Q: What does r²SCAN+rVV10 give for a surface Hf atom (bonded to 4 O and 2 F, and to F of the adsorbate; 3.2 Å below the adsorbate-free surface's top heavy atom) beside intact adsorbed SiF4 on amorphous HfO₂ surface with F at an areal density of 6.7 atoms/nm² (areal coverage of 0.84 per square nanometer) (remark: one small patch, and a learned potential made the glass; the surface is metastable, as it has a lower form; a bond of the surface opens)?
A: The Hf-O bond length (min) is 2.00 Å, the maximum Hf–O bond length is 2.38 Å, the Hf-F bond length (min) is 2.08 Å, the maximum Hf–F bond length is 2.15 Å and the Hf(surface)-F(adsorbate) bond distance is 2.20 Å.